Task: estimate the r2SCAN+U+rVV10 result for CaMnCl4 (I4_1/a, No. 88).
Answer: modulus of rigidity 8 GPa and modulus of elasticity in tension 23 GPa

Task: estimate the RPBE result for the (21-31) surface of Ho3Rh9Sn3Si2 (P-62m, No. 189).
Answer: RPBE-calculated hydrogen adsorption energy ΔE_H* -0.64 eV, DFT-RPBE CO adsorption energy -1.831 eV and H adsorption energy minus CO adsorption energy (RPBE) 1.19 eV

Task: estimate the r²SCAN result for CaCuAs2O7 (P2_1/c, No. 14).
Answer: crystal density 4.30 g/cm^3, energy relative to competing phases 18 meV atom⁻¹ and energy of cohesion 4.58 eV/atom

Q: What does HSE give for ordered Mg0.5Cd0.5Te0.5Se0.5 (R3m, No. 160)?
A: The calculated direct band gap is 1.83 eV and the calculated band gap including spin-orbit coupling is 1.53 eV.